First-principles data

Compound & Symmetry & System & Functional & Remark & Result \\
\hline
monoclinic ZrO$_{2}$ & P2$_{1}$/c, monoclinic & N atom occupying an O lattice site (NO), 4e lattice site, 3 Zr and 1 O in the nearest-neighbour shell, mean separation 2.21 Å, formation energies referenced to the elements in their standard phases & HSE06 & not checked against measurements & formation energy with Fermi level at valence band top (charge 0) 5.57 eV; formation energy with Fermi level at valence band top (charge -1) 7.63 eV \\
α-quartz SiO2 & P3221 & interstitial B, in the growth that favours it most, with chemical potentials relative to the elements of -0.12 eV for B & r²SCAN with HSE06 band edges & a lower state may be missing; an unsure finite-size correction; not checked against measurements & formation energy with Fermi level at valence band top (charge +3) -5.37 eV; formation energy with Fermi level at valence band top (charge +2) -1.98 eV; formation energy with Fermi level at valence band top (charge -3) 25.32 eV \\
B3 AlAs & - & Rh atom occupying an Al lattice site (RhAl), best-case growth conditions for incorporation, μ_Rh = -1.3 eV and μ_Al = -1.03 eV with the elemental standard states as zero & r²SCAN with HSE06 band edges + a polaron self-interaction correction & not checked against measurements & formation energy with Fermi level at valence band top (charge +1) 1.95 eV \\
YAG (Al$_{5}$Y$_{3}$O$_{12}$) & Ia$\bar{3}$d, cubic & Ga atom occupying an Y lattice site (GaY), best-case growth conditions for incorporation, μ_Ga = -3.63 eV and μ_Y = -8.43 eV with the elemental standard states as zero & r²SCAN with HSE06 band edges & not checked against measurements & formation energy with Fermi level at valence band top (charge +2) 0.54 eV; formation energy with Fermi level at valence band top (charge 0) 1.72 eV; formation energy with Fermi level at valence band top (charge -1) 6.82 eV; formation energy with Fermi level at valence band top (charge -2) 11.77 eV; formation energy with Fermi level in mid gap 1.72 eV \\
ZrPbO$_{3}$ & Pbam, orthorhombic & Mg atom occupying a Zr lattice site (MgZr), best-case growth conditions for incorporation, μ_Mg = -4.85 eV and μ_Zr = -9.04 eV with the elemental standard states as zero & r²SCAN with HSE06 band edges & not checked against measurements & formation energy with Fermi level at valence band top (charge -2) 3.47 eV; formation energy with Fermi level in mid gap -0.39 eV \\
B4 ZnO & - & Cr atom occupying a Zn lattice site (CrZn), best-case growth conditions for incorporation, μ_Cr = -1.46 eV and μ_Zn = 0 eV with the elemental standard states as zero & r²SCAN with HSE06 band edges & not converged with the cell's size; a lower state may be missing; an unsure finite-size correction; not checked against measurements & formation energy with Fermi level at valence band top (charge +3) -2.37 eV \\
tetragonal BaTiO3 & P4mm & In on Ba's site, in the growth that favours it most, with chemical potentials relative to the elements of -0.02 eV for In and -3.81 eV for Ba & r²SCAN with HSE06 band edges & the perfect host is probably unstable at 0 K; not checked against measurements & formation energy with Fermi level at valence band top (charge +1) -0.89 eV; formation energy with Fermi level at valence band top (charge 0) 1.54 eV; formation energy with Fermi level at valence band top (charge -1) 4.31 eV; formation energy with Fermi level in mid gap 0.76 eV \\
3C-SiC & F$\bar{4}$3m, cubic & P interstitial defect (P$_{\mathrm{i}}$), chemical potentials referenced to the elemental phases & HSE06 & a lower state may be missing; an unsure finite-size correction; the guest may have taken a host atom's site; not checked against measurements & formation energy with Fermi level at valence band top (charge +5) 3.68 eV \\